With PBE0-D3(BJ)//ωB97X-D3(BJ), we obtain for the gas-phase formation of SiHCl2CH3 and Ga(CH3)2Cl from SiHCl3 and Ga(CH3)3 via ligand exchange (remark: not checked against measurements) a 298 K activation enthalpy for the singlet channel measured from the separated-reactant asymptote of 81.4 kJ/mol.
With DFT-HSE06, we obtain for the Fe–Zn complex (Fe(Ga)–Zn(Ga)) in wurtzite GaN (charge 0, spin 2, about C1 symmetry, nucleus: Ga with 4 N at 1.94 to 1.98 Å, 3.2 Å from the atom with the most spin) (remark: the isotropic part lacks core polarization) a ⁶⁹Ga principal hyperfine coupling constant (smallest in magnitude) of 10.9 MHz, an intermediate-magnitude principal value of the ⁶⁹Ga hyperfine tensor of 11.5 MHz and a ⁶⁹Ga principal hyperfine coupling constant (largest in magnitude) of 15.5 MHz.
Calculations on Mg substituting for Co at the coincidence interface of Si-terminated CoSi2(111) with N-terminated WC-type TaN(0001) (one solute atom per 0.86 nm², matched at 7:12 surface cells, rotated by 10.9°, TaN strained by -2.2% and -2.2%) with DFT-r2SCAN (remark: not checked against measurements; an idealized interface, with no sites tried inside the TaN; may depend strongly on the coverage; a lower structure may exist; the clean interface may be only metastable; the conductor would break within itself first; the fracture surfaces are metastable) yield a free-surface segregation energy from its most stable form, off the lattice sites beside an empty Co site, in bulk CoSi2 (negative if bound) (solute on the TaN fracture surface) of -4.58 eV.
Calculations on H at an interstitial site in α-BeO (spin magnetic moments of 0 and 1 μB in charge states +1 and 0, respectively, metastable in charge state 0) with DFT-HSE06 (remark: one charge is never the lowest (negative U); from an extrapolated curve; such values missed their lab check) yield a Franck–Condon energy EFC in final charge state 0, from the ground-state geometry of initial charge state +1 of 3.01 eV and a dimensionless Huang–Rhys coupling constant S for the defect relaxing in charge state 0 from its charge +1 geometry of 35.
Calculations on a Zr atom (in C7H12NOZr; bonded to O, N and 5 C, and to 2 O of the surface) of the adsorbed product of the step O-Zr(C5H5)(NMe2)2* + H2O → O-Zr(C5H5)(NMe2)(OH)* + HNMe2 (earlier: ZrCp(NMe2)3 binds at O-H and loses NMe2 as HNMe2) on am-InGaZnO4 with a surface OH concentration of 6.9 per nm² (0.86 nm⁻² coverage) with PBEsol ΔSCF on r2SCAN+rVV10 geometries (remark: not checked against measurements; one small patch, and a learned potential made the glass; the surface is metastable, as it has a lower form; the product may have lower forms; less sure for a transition metal in a compound) yield a Zr 3d5/2 BE shift relative to Zr with 3 N and 5 C neighbors in free ZrCp(NMe2)3 molecules of 0.47 eV.
With DLPNO-CCSD(T)/CBS//B3LYP-D4 plus ωB97M-V/SMD solvation, we obtain for the aqueous Si(OSiH3)F2-OSiH3 + OH⁻ reaction (Si–O cleavage, SiO2 cluster model) (etchant at 1 mol/L, no additional explicit waters, associative path) (remark: this method missed its lab check; with so few waters the separated reactants lie too high, so the etchant seems too reactive) a relative Gibbs energy of the pre-reactive complex (25 °C, separated reactants as zero) of 20.1 kJ/mol, a G(TS1) − G(separated reactants) for Si–O formation at 25 °C of 42.8 kJ/mol, a ΔG of the adduct intermediate with respect to the separate reactants at 25 °C of -101.5 kJ/mol, a Gibbs energy of the Si–O cleavage/H-transfer transition state TS2 at 25 °C relative to the reactants at infinite separation of -31.6 kJ/mol and a Gibbs energy ΔG of the post-reactive complex relative to the reactants at infinite separation (25 °C) of -68.6 kJ/mol.
With G0W0@ωB97X-D3(BJ)//ωB97X-D3(BJ), we obtain for gaseous Ti(vinyl)4 (name: tetravinyltitanium) (remark: not checked against measurements) an ionization energy of occupied level 13, counted from the highest, degenerate levels grouped of 24.0 eV.
With r2SCAN+rVV10 on r2SCAN geometries, we obtain for an extra La atom in porous organosilicate dielectric (SiCOH) with 2 CH3 : 3 Si (midgap Fermi level) (remark: not checked against measurements; the glass is a bond-switching model; a higher charge may be more stable) a q of the most stable charge state of 1 e.
With LAK on r2SCAN geometries, we obtain for an H atom (of a hydroxyl; nearest O at 1.037 and 1.49 Å; its O has Zn at 2.06 Å (which has 4 O), In at 2.08 Å (5 O), Zn at 2.14 Å (5 O)) at interstitial H (charge +1; as a hydroxyl; nearest metals In at 2.4 Å, Zn at 2.4 Å, Zn at 2.5 Å, Zn at 2.6 Å and Zn at 2.7 Å) in amorphous In-Ga-Zn oxide (In:Ga:Zn = 2:1:3) (remark: such values missed their lab check, which had only other elements; a learned potential made the glass) an electric quadrupole coupling constant C_Q of the ²H nucleus of 0.116 MHz and a quadrupolar asymmetry of 0.15.
With CCSD(T)//ωB97X-D3(BJ), we obtain for the gas-phase dissociative electron attachment e⁻ + MgPhCl → MgCl + Ph⁻ (remark: not checked against measurements) a thermodynamic energy threshold E_thr at 0 K of 2.05 eV.
With HSE06 on r2SCAN geometries, we obtain for an O atom (bonded to 1 In, 1 Ga and 2 Zn at 1.90 to 2.18 Å) in amorphous InGaZnO_x (In/Ga/Zn molar ratio 3/2/1) (pristine, quenched model 7) (remark: such values missed their lab check; a learned potential made the glass) a ¹⁷O quadrupolar coupling constant C_Q of 1.71 MHz.
Calculations on a substitutional Mg impurity at the Hf site in polar orthorhombic HfO2 in Pca21 (spin state with total moment 0 μB for defect charge 0 and 1 μB for defect charge -1) with DFT-HSE06 (remark: one charge is never the lowest (negative U)) yield a configuration coordinate displacement ΔQ for the 0/-1 transition of 5.87 amu^½ Å and a maximum atomic displacement between charge states 0 and -1 of 0.94 Å.